Computed values

With r²SCAN ΔSCF, we obtain for an In atom (with a share of the trapped electrons; neighbours O at 2.11, 2.27, 2.32, 2.40 and 2.44 Å; nearest metal Ga at 2.65 Å; 2.29 Å from the defect) at an O vacancy holding one H (charge -1; as H on metal; the missing O was bonded to 3 In and 1 Ga; nearest metals Ga at 2.0 Å, Ga at 2.2 Å, In at 2.3 Å, In at 2.3 Å and In at 2.9 Å) in am-InGaZnO₄ (remark: not checked against measurements; a learned potential made the glass; metals trap two of the electrons, and in HSE06 such forms are almost never as stable as charge +1; includes a lasting rearrangement of the glass; without the cell's charged background, about 0.2 eV higher per unit of positive charge) an In 3d chemical shift in binding energy, referenced to the average of all In sites in the defect-free film of -0.23 eV.